Calculated properties

- Na2AuAs in #152: r²SCAN with spin-orbit coupling CB-edge spin splitting Δ_c from r2SCAN 3 meV, Rashba parameter at the conduction band minimum (r2SCAN) 0.19 eV Å, fraction of the CBM spin texture along a single axis (r2SCAN) 52 %, overall single-axis fraction of the CBM spin texture (r2SCAN) 43 %, valley splitting at the valence band maximum (r2SCAN) 0.000 meV
- chalcopyrite ZnGeAs2: r²SCAN with spin-orbit coupling CB-edge spin splitting Δ_c from r2SCAN 0.000 meV, Rashba parameter at the conduction band minimum (r2SCAN) 0.06 eV Å, fraction of the CBM spin texture along a single axis (r2SCAN) 50 %, overall single-axis fraction of the CBM spin texture (r2SCAN) 50 %, valley splitting at the valence band maximum (r2SCAN) 0.000 meV